DFT results

tetragonal BaEu3H4Cl4 (space group I4mm, No. 107) by GGA-PBEsol -> VRH shear modulus G 25.20 GPa, aggregate Young's modulus Y (VRH) 63.42 GPa, largest normal-mode wavenumber at the simulation cell's Brillouin-zone center 953.0 1/cm, largest on-site spin moment 6.739 Bohr magnetons, formation energy referenced to the P4/nmm phases of EuHCl and BaHCl 22.45 meV atom⁻¹, Hill-averaged Poisson ratio 0.259
Nb2VNi (space group Ama2) by SevenNet-0 (machine-learned potential) -> VRH shear modulus G 46.93 GPa, aggregate Young's modulus Y (VRH) 130.2 GPa, largest normal-mode wavenumber at the simulation cell's Brillouin-zone center 218.0 1/cm, formation energy referenced to the Pm-3n phases of V3Ni and Nb3Ni 45.77 meV atom⁻¹, Hill-averaged Poisson ratio 0.387, polycrystalline longitudinal elastic wave velocity vl 5.643 km s⁻¹
orthorhombic TiTaNi2AlSi3 (space group Pmm2, No. 25) by MACE-MPA-0 (machine-learned potential) -> VRH shear modulus G 68.82 GPa, aggregate Young's modulus Y (VRH) 181.0 GPa, largest normal-mode wavenumber at the simulation cell's Brillouin-zone center 350.8 1/cm, Hill-averaged Poisson ratio 0.315, polycrystalline longitudinal elastic wave velocity vl 6.035 km s⁻¹, vt (polycrystal) 3.136 km s⁻¹
Nb2TaMo2W4 (space group C2/m) by PET-OMat-S (machine-learned potential) -> VRH shear modulus G 89.09 GPa, aggregate Young's modulus Y (VRH) 238.5 GPa, largest normal-mode wavenumber at the simulation cell's Brillouin-zone center 247.0 1/cm, formation energy referenced to the C2/m phases of Nb2TaW6 and Nb2TaMo6 -1.977 meV atom⁻¹, Hill-averaged Poisson ratio 0.338, polycrystalline longitudinal elastic wave velocity vl 5.048 km s⁻¹
orthorhombic PbSn3TeSe3 (space group Amm2, No. 38) by PET-OMAD-S (machine-learned potential) -> VRH shear modulus G 19.56 GPa, aggregate Young's modulus Y (VRH) 50.78 GPa, largest normal-mode wavenumber at the simulation cell's Brillouin-zone center 138.3 1/cm, formation energy referenced to the Cmmm phases of PbSn3Te4 and PbSn3Se4 11.45 meV atom⁻¹, Hill-averaged Poisson ratio 0.298, polycrystalline longitudinal elastic wave velocity vl 3.160 km s⁻¹
tetragonal WIrRhAl (space group I4/mmm, No. 139) by PET-MAD-S 1.6 (machine-learned potential) -> VRH shear modulus G 142.1 GPa, aggregate Young's modulus Y (VRH) 352.6 GPa, largest normal-mode wavenumber at the simulation cell's Brillouin-zone center 383.7 1/cm, formation energy referenced to the P4/mmm phases of WRh2Al and WIr2Al -15.27 meV atom⁻¹, Hill-averaged Poisson ratio 0.241, polycrystalline longitudinal elastic wave velocity vl 5.288 km s⁻¹
orthorhombic TiMoGe (space group Pnma, No. 62) by PET-OMat-S (machine-learned potential) -> VRH shear modulus G 91.44 GPa, aggregate Young's modulus Y (VRH) 232.9 GPa, largest normal-mode wavenumber at the simulation cell's Brillouin-zone center 326.2 1/cm, Hill-averaged Poisson ratio 0.273, polycrystalline longitudinal elastic wave velocity vl 6.253 km s⁻¹, vt (polycrystal) 3.492 km s⁻¹
orthorhombic W5Ag3 (space group Immm, No. 71) by PET-OMat-S (machine-learned potential) -> VRH shear modulus G 58.69 GPa, aggregate Young's modulus Y (VRH) 160.6 GPa, Hill-averaged Poisson ratio 0.368, polycrystalline longitudinal elastic wave velocity vl 4.247 km s⁻¹, vt (polycrystal) 1.940 km s⁻¹, ΘD (elastic) 255.5 K
monoclinic Rh2As2TeSe (space group P21, No. 4) by r²SCAN -> VRH shear modulus G 85.96 GPa, aggregate Young's modulus Y (VRH) 212.5 GPa, formation energy referenced to the P213 phases of RhAsTe and RhAsSe 24.30 meV atom⁻¹, Hill-averaged Poisson ratio 0.236, polycrystalline longitudinal elastic wave velocity vl 5.492 km s⁻¹, vt (polycrystal) 3.228 km s⁻¹
Ag3Cu2Al3 (space group R3m) by PET-MAD-S 1.6 (machine-learned potential) -> VRH shear modulus G 40.61 GPa, aggregate Young's modulus Y (VRH) 107.1 GPa, stiffness matrix element C11 156.0 GPa, stiffness matrix element C12 71.69 GPa, stiffness matrix element C13 65.77 GPa, stiffness matrix element C33 165.1 GPa
Cr2Rh3 (space group I4/mmm) by PET-OMat-S (machine-learned potential) -> VRH shear modulus G 122.7 GPa, aggregate Young's modulus Y (VRH) 301.3 GPa, stiffness matrix element C11 388.1 GPa, stiffness matrix element C12 9.78 GPa, stiffness matrix element C13 138.5 GPa, stiffness matrix element C33 321.4 GPa
tetragonal LaPrMo4Si4C2 (space group I4/mmm, No. 139) by PET-OMat-S (machine-learned potential) -> VRH shear modulus G 93.36 GPa, aggregate Young's modulus Y (VRH) 235.0 GPa, largest normal-mode wavenumber at the simulation cell's Brillouin-zone center 668.6 1/cm, formation energy referenced to the P4/mmm phases of LaMo2Si2C and PrMo2Si2C -0.242 meV atom⁻¹, Hill-averaged Poisson ratio 0.259, polycrystalline longitudinal elastic wave velocity vl 6.508 km s⁻¹
monoclinic Mg4Pt2Ga3 (space group C2/m, No. 12) by MACE-MPA-0 (machine-learned potential) -> VRH shear modulus G 28.69 GPa, aggregate Young's modulus Y (VRH) 75.88 GPa, Hill-averaged Poisson ratio 0.322, polycrystalline longitudinal elastic wave velocity vl 3.939 km s⁻¹, vt (polycrystal) 2.017 km s⁻¹, ΘD (elastic) 255.6 K
rhombohedral MnCo3 (space group R-3m, No. 166) by MACE-MPA-0 (machine-learned potential) -> VRH shear modulus G 74.83 GPa, aggregate Young's modulus Y (VRH) 187.0 GPa, stiffness matrix element C11 234.7 GPa, stiffness matrix element C12 93.88 GPa, stiffness matrix element C13 43.12 GPa, stiffness matrix element C33 290.2 GPa
orthorhombic BiInS3 (space group Pnma, No. 62) by PET-MAD-S 1.6 (machine-learned potential) -> VRH shear modulus G 18.30 GPa, aggregate Young's modulus Y (VRH) 46.65 GPa, Hill-averaged Poisson ratio 0.275, polycrystalline longitudinal elastic wave velocity vl 3.221 km s⁻¹, vt (polycrystal) 1.795 km s⁻¹, ΘD (elastic) 204.7 K
monoclinic Sb2OSSe (space group C2/m, No. 12) by rev-vdW-DF2 -> VRH shear modulus G 19.34 GPa, aggregate Young's modulus Y (VRH) 47.52 GPa, Hill-averaged Poisson ratio 0.228
monoclinic Pd6Au2Ag (space group C2/m, No. 12) by SevenNet-l3i5 (machine-learned potential) -> VRH shear modulus G 44.62 GPa, aggregate Young's modulus Y (VRH) 122.0 GPa, Hill-averaged Poisson ratio 0.367, polycrystalline longitudinal elastic wave velocity vl 4.057 km s⁻¹, vt (polycrystal) 1.857 km s⁻¹, ΘD (elastic) 245.9 K
RhPt4 (space group I4/m) by SevenNet-l3i5 (machine-learned potential) -> VRH shear modulus G 62.92 GPa, aggregate Young's modulus Y (VRH) 173.5 GPa, stiffness matrix element C11 308.2 GPa, stiffness matrix element C12 195.1 GPa, stiffness matrix element C13 212.8 GPa, stiffness matrix element C33 288.2 GPa
trigonal CsMnInCl6 (space group P312, No. 149) by PET-OMat-S (machine-learned potential) -> VRH shear modulus G 6.42 GPa, aggregate Young's modulus Y (VRH) 16.91 GPa, stiffness matrix element C11 31.81 GPa, stiffness matrix element C12 14.91 GPa, stiffness matrix element C13 9.44 GPa, stiffness matrix element C33 17.10 GPa
orthorhombic Mg10SeSTe8 (space group C222, No. 21) by PET-OMat-S+D3(BJ) (machine-learned potential) -> VRH shear modulus G 11.73 GPa, aggregate Young's modulus Y (VRH) 32.09 GPa, largest normal-mode wavenumber at the simulation cell's Brillouin-zone center 316.8 1/cm, formation energy referenced to the I-4m2 phases of Mg5STe4 and Mg5SeTe4 -0.154 meV atom⁻¹, Hill-averaged Poisson ratio 0.367, polycrystalline longitudinal elastic wave velocity vl 3.896 km s⁻¹
monoclinic Cu2HgGeS3Te (space group Cm, No. 8) by GGA-PBEsol -> VRH shear modulus G 25.58 GPa, aggregate Young's modulus Y (VRH) 68.45 GPa, Hill-averaged Poisson ratio 0.338, polycrystalline longitudinal elastic wave velocity vl 4.152 km s⁻¹, vt (polycrystal) 2.055 km s⁻¹, ΘD (elastic) 247.4 K
monoclinic Ga2Te4Se (space group C2/m, No. 12) by PET-OMAD-S+D3(BJ) (machine-learned potential) -> VRH shear modulus G 19.97 GPa, aggregate Young's modulus Y (VRH) 50.19 GPa, largest normal-mode wavenumber at the simulation cell's Brillouin-zone center 244.5 1/cm, Hill-averaged Poisson ratio 0.257
tetragonal Pt4Ni5 (space group I4/mmm, No. 139) by SevenNet-0 (machine-learned potential) -> VRH shear modulus G 70.76 GPa, aggregate Young's modulus Y (VRH) 192.0 GPa, stiffness matrix element C11 336.8 GPa, stiffness matrix element C12 142.4 GPa, stiffness matrix element C13 196.2 GPa, stiffness matrix element C33 263.9 GPa
orthorhombic Y2Se2Te (space group Immm, No. 71) by LDA -> VRH shear modulus G 26.24 GPa, aggregate Young's modulus Y (VRH) 66.07 GPa, Hill-averaged Poisson ratio 0.259, polycrystalline longitudinal elastic wave velocity vl 3.941 km s⁻¹, vt (polycrystal) 2.248 km s⁻¹, ΘD (elastic) 240.3 K
monoclinic Cs3Tl2GaO6 (space group C2/m, No. 12) by HSE06 -> VRH shear modulus G 24.32 GPa, aggregate Young's modulus Y (VRH) 66.96 GPa, formation energy referenced to the R-3m phases of CsTlO2 and CsGaO2 6.718 meV atom⁻¹, Hill-averaged Poisson ratio 0.376, polycrystalline longitudinal elastic wave velocity vl 3.920 km s⁻¹, vt (polycrystal) 1.746 km s⁻¹
monoclinic InAlPSb (space group Cm, No. 8) by PET-OMAD-S (machine-learned potential) -> VRH shear modulus G 24.44 GPa, aggregate Young's modulus Y (VRH) 64.15 GPa, largest normal-mode wavenumber at the simulation cell's Brillouin-zone center 365.4 1/cm, Hill-averaged Poisson ratio 0.312, empirical Vickers hardness estimate 3.691 GPa, polycrystalline longitudinal elastic wave velocity vl 4.431 km s⁻¹
triclinic SnGe2C3Si2 (space group P1, No. 1) by r²SCAN -> VRH shear modulus G 111.2 GPa, aggregate Young's modulus Y (VRH) 265.3 GPa, Hill-averaged Poisson ratio 0.192, empirical Vickers hardness estimate 16.80 GPa, polycrystalline longitudinal elastic wave velocity vl 7.520 km s⁻¹, vt (polycrystal) 4.641 km s⁻¹
chalcopyrite AgAlSe2 (space group I-42d, No. 122) by HSE06 -> VRH shear modulus G 19.31 GPa, aggregate Young's modulus Y (VRH) 52.05 GPa, stiffness matrix element C11 76.45 GPa, stiffness matrix element C12 47.69 GPa, stiffness matrix element C13 48.82 GPa, stiffness matrix element C33 68.58 GPa
tetragonal ScCo2Sn (space group P4/mmm, No. 123) by MACE-MPA-0 (machine-learned potential) -> VRH shear modulus G 55.17 GPa, aggregate Young's modulus Y (VRH) 143.1 GPa, stiffness matrix element C11 194.4 GPa, stiffness matrix element C12 75.45 GPa, stiffness matrix element C13 89.78 GPa, stiffness matrix element C33 161.3 GPa
hexagonal Ca6Cu6AsP3Sb2 (space group P-6, No. 174) by PET-OMAD-S (machine-learned potential) -> VRH shear modulus G 46.90 GPa, aggregate Young's modulus Y (VRH) 116.1 GPa, largest normal-mode wavenumber at the simulation cell's Brillouin-zone center 310.5 1/cm, formation energy referenced to the P-62m phases of Ca3Cu3As2Sb and Ca3Cu3P2Sb 0.001 meV atom⁻¹, Hill-averaged Poisson ratio 0.237, polycrystalline longitudinal elastic wave velocity vl 5.128 km s⁻¹
tetragonal Y3Ru2Ni (space group P4/mmm, No. 123) by PET-OMat-S (machine-learned potential) -> VRH shear modulus G 39.00 GPa, aggregate Young's modulus Y (VRH) 103.3 GPa, stiffness matrix element C11 180.3 GPa, stiffness matrix element C12 56.92 GPa, stiffness matrix element C13 63.49 GPa, stiffness matrix element C33 158.1 GPa
hexagonal BaRh6Si4 (space group P-6m2, No. 187) by PET-OMat-S (machine-learned potential) -> VRH shear modulus G 77.80 GPa, aggregate Young's modulus Y (VRH) 202.1 GPa, stiffness matrix element C11 257.2 GPa, stiffness matrix element C12 107.2 GPa, stiffness matrix element C13 130.0 GPa, stiffness matrix element C33 256.7 GPa